First-principles data

We ran TASK on an O vacancy near the interface of amorphous HfO2 on monolayer WSe2 (distance to interface 1 = 5.2 Å, in a-HfO2, Hf coordination number 4) (remark: one site in one model; shallow levels aren't counted; a nearby site is lower; a lower state of another sort isn't counted; a lower structure may be missing) and found that its stable defect charge at E_F = E_V of 1L-WSe2 is 2 e and its stable defect charge at E_C − E_F = 0 in 1L WSe2 is 0.00 e.